{"formula": "hydroxylated m-ZrO₂(1̄11) slab with 4.5 bridge-bonded OH per nm² of surface", "case": "surface Zr atom (bonded to 6 O, and to N of the adsorbate; 1.5 Å below the adsorbate-free surface's top heavy atom; one of 2 alike) beside the adsorbed product of the step O-H* + ZrCp(NMe2)3 → O-Zr(C5H5)(NMe2)2* + HNMe2, at a coverage of 0.75/nm²", "xc": "r2SCAN ΔSCF on r2SCAN+rVV10 geometries", "remark": "its lab check passed, but had no case like this; the product may have lower forms; less sure for a transition metal in a compound", "Zr 3d5/2 binding energy shift relative to the substrate peak [eV]": -0.06, "initial-state component of the Zr 3d5/2 binding energy shift with respect to the substrate line [eV]": -0.03, "Zr 3d5/2 XPS shift due to final-state effects, measured from the substrate's own peak [eV]": -0.03}